r2SCAN predicts that LaSrC4 [#12] has a mean Bader basin volume (Sr) of 18.2 Å³, a mean Bader basin volume (La) of 20.8 Å³ and a mean Bader basin volume (C) of 17.1 Å³.

r2SCAN predicts that RhPdF6 [#148] has a mean electron mass of 8.10 m_e.

r²SCAN+rVV10 gives NbSe2Cl2 [#2] a mean Bader basin volume (Nb) of 12.6 Å³, a mean Bader basin volume (Se) of 26.7 Å³ and a mean Bader basin volume (Cl) of 26.1 Å³.

r2SCAN gives Pd9VTi2 [#123] a largest spin moment within a sphere of 1.83 μB.

r²SCAN+rVV10 gives Mn3PS8 [#166] (remark: Some of its fitted couplings may be false, so none of these values can be relied on) a Neel temperature of 278 K, a mean field temperature of 465 K, a Curie Weiss temperature of 442 K, a magnon bandwidth of 155 meV, a fastest magnon speed of 6.4 km/s and a slowest magnon speed of 1.9 km/s.

r2SCAN gives Ca3Pt2Au [P4/mmm] a volume of 21.8 Å³/atom.

r²SCAN+U+rVV10 shifted to the HSE06 gap gives CoTlCsCl4 [#11] an onset of direct absorption at 1 per μm of 4.29 eV, a calculated onset above band gap of 0.13 eV, an onset of direct absorption at 10 per μm of 5.43 eV, a direct absorption at 589 nm of 0.00 per μm and an efficiency of an ideal solar cell 0.5 μm thick by direct absorption of 0.0 %.

r2SCAN gives ScAg2SrF8 [#2] a nearest neighbours (Sc–F) of 2.03 Å, a nearest neighbours (Ag–F) of 2.23 Å and a nearest neighbours (Sr–F) of 2.45 Å.